Computed values

Within r2SCAN+rVV10, monoclinic Mg2AuAlO4 (No. 10) is found to have a mass per unit volume of 6.81 g/cm^3, a decomposition energy ΔE_d (compound minus competing phases) of 69 meV atom⁻¹ and an E_coh of 5.35 eV per atom. Within r2SCAN+rVV10, hexagonal Ni2AsSe (No. 187) is found to have a mass per unit volume of 7.75 g/cm^3, a decomposition energy ΔE_d (compound minus competing phases) of 62 meV atom⁻¹, an E_coh of 4.17 eV per atom and a density of states at the Fermi energy of 0.63 per eV per atom. Within r²SCAN, cubic NaLa3O4 (No. 221) is found to have a mass per unit volume of 6.43 g/cm^3, a decomposition energy ΔE_d (compound minus competing phases) of 138 meV atom⁻¹, an E_coh of 5.96 eV per atom and a density of states at the Fermi energy of 0.24 per eV per atom. Within r2SCAN+rVV10, Ba10ThTe24 (P422) is found to have a mass per unit volume of 5.76 g/cm^3, a decomposition energy ΔE_d (compound minus competing phases) of 20 meV atom⁻¹ and an E_coh of 3.88 eV per atom.